DFT results

We ran r2SCAN+rVV10 on an antipolar Pbca Hf0.5Zr0.5O2 (011) slab in vacuum (8 cation layers) (indexed using lattice parameters 10.0, 5.2 and 5.1 Å, alternating planes of hafnium and zirconium, uptake of 3 H2O per 73 Å² cell on each face) (remark: not checked against measurements; sensitive to the arrangement of H) and found that its cation interlayer relaxation Δd_7,8 vs. bulk (counted from the higher-E_vac surface) is -4.2 %.